Computed values

LDA run on wurtzite AlN with Zn on 16.7% of the cation sites and Ti on 16.7% of the cation sites, (0001) film at -3% biaxial strain, one quasi-random Al32Zn8Ti8N48 cell, uniform polarization reversal through the layered hexagonal structure (remark: not checked against measurements) finished: polarization switching barrier = 542.8 meV per formula unit, E_reversed − E_initial (dopants fixed in place) = -2.0 meV per formula unit, spontaneous polarisation along c, taken as half the switched charge = 146.0 μC/cm2
HSE run on wurtzite ZnO [P63mc], N on O's site next to interstitial H, net spin 1 μB at charge +3 and 0 μB at charge +2 (remark: one charge is never the lowest (negative U); the pair isn't bound at some charges; such barriers missed their lab check, and real ones can be far lower) finished: classical electron-capture energy barrier from the crossing of the configuration-coordinate curves, initial charge +3 = 0.16 eV, activation barrier for capture of an electron at charge +3, Marcus model = 0.21 eV, ΔE_b for hole capture, q = +2 (classical, from potential energy curves along the configuration coordinate) = 0.18 eV, Marcus barrier for hole capture in charge state +2 = 0.17 eV
HSE06 ΔSCF on r²SCAN+rVV10 geometries run on (101) face of alpha-cristobalite SiO2 with 2.4 O-bound trimethylsilyl groups and 2.4 OH groups per square nanometre, C atom (in a molecule with no bond to the surface; bonded to H and 2 C; one of 5 alike) of intact adsorbed benzaldehyde, 0.61 nm⁻² coverage (remark: not checked against measurements; one of several forms of this termination; at best metastable, as a reacted form is lower) finished: core-level C 1s binding-energy shift (relative to C bonded to H and 2 C in gaseous benzaldehyde, a mean over 5 such atoms) = -0.51 eV
r²SCAN run on copper [Fm-3m, no. 225], freestanding 3.1-nm-thick (111)-oriented thin film, slab of 15 atomic layers, ordered O adlayer (9 atoms/nm²) on the top surface, 300 K, transport along [10-1], projected onto atomic spheres (remark: magnetic here, unlike the bulk, perhaps spuriously; functionals differ widely on its moments) finished: layer-resolved ballistic conductance fraction (layer 12 from the top) = 6.7 %, layer-resolved ballistic conductance fraction (layer 13 from the top) = 6.7 %, layer-resolved ballistic conductance fraction (layer 14 from the top) = 6.5 %, layer-resolved ballistic conductance fraction (layer 15 from the top) = 6.7 %
PBEsol ΔSCF on HSE06 geometries run on polar-oriented Al0.25Ga0.75N with SiO2 overlayers, O atom (bonded to 1 Si at 1.60 Å and 1 Ga at 1.81 Å with an angle of 120°; 3.1 Å from the defect's centre; 0.9 Å into the amorphous SiO2 from the interface at the metal face (0001) of Al0.25Ga0.75N) at a Ga dangling bond (backed by three N) (charge 0; spin moment 1 μB; 0.5 Å into the Al0.25Ga0.75N from the interface at the metal face (0001) of Al0.25Ga0.75N) in a stack (remark: atoms' shifts narrowly missed their lab check; one small model of the interface; the mean of any spin-split line) finished: O 1s chemical shift from the average binding energy in the bulk-like region of the amorphous SiO2 in the absence of the defect = -1.59 eV
r²SCAN on HSE06 geometries run on rock-salt magnesia, magnesium-site vanadium, charge 0, spin 3/2, about Oh symmetry, nucleus: O with 5 Mg at 2.08 to 2.11 Å and 1 V at 2.14 Å, 2.14 Å from the atom with the most spin, mean of 6 alike finished: e²qQ/h for ¹⁷O = -0.70 MHz, net spin within the atom's Voronoi cell = 0.049 electrons
r²SCAN run on La:HfO2 in the antipolar Pbca phase with 6.25% cation-site substitution and compensating vacancies on 1.56% of the O sublattice, dopants filling adjacent polar-phase (010) cation planes in turn, Hf30La2O63 supercell, zero stress (remark: not checked against measurements) finished: energy relative to the polar o-phase (Pca2_1) = -14.6 meV per formula unit
HSE06 on r²SCAN geometries run on Ga2O3 in the amorphous phase, O atom (bonded to 3 Ga; 2.77 Å from the defect) at an O vacancy (charge +2; the missing O was bonded to 3 Ga; nearest metals Ga at 2.0 Å, Ga at 2.2 Å, Ga at 2.6 Å, Ga at 3.1 Å and Ga at 3.4 Å) (remark: such values missed their lab check; a learned potential made the glass) finished: ¹⁷O C_Q = 6.81 MHz
PBEsol + Kubo-Greenwood run on molybdenum [Im-3m, no. 229], Ir randomly substituted for Mo, mean over directions with stationary atoms, 3.0 defects for every 100 sites of the host lattice finished: residual resistivity ρ_0 = 12.2 micro-ohm cm, ratio of residual resistivity ρ_0 to defect content = 4.1 μΩ cm per % of sites
r²SCAN run on iridium interstitial in amorphous Y2O3, charge state +1, averaged over cells (remark: not checked against measurements; a learned potential made the glass; a lower path may be missing) finished: E_m (10 Å, from lowest-energy site) = 3.96 eV
r²SCAN ΔSCF run on amorphous 1:2:1 indium-gallium-zinc oxide, O atom (neighbours Ga at 1.88 Å (which has 4 O), Zn at 1.98 Å (4 O), Zn at 2.04 Å (4 O), In at 2.48 Å (6 O)), defect-free quenched configuration #6 (remark: not checked against measurements; a learned potential made the glass) finished: ΔBE(O 1s) relative to the O mean in the defect-free film = 0.01 eV
r²SCAN run on amorphous In-Ga-O with In:Ga = 1:2, O atom (bonded to 1 In and 2 Ga; 3.25 Å from the defect) at an O vacancy holding one H (charge +1; as H on metal; the missing O was bonded to 3 In and 1 Ga; nearest metals Ga at 1.9 Å, In at 2.1 Å, In at 2.3 Å, In at 2.7 Å and In at 3.6 Å) (remark: such values missed their lab check; a learned potential made the glass) finished: ¹⁷O C_Q = 4.48 MHz, η (EFG) = 0.14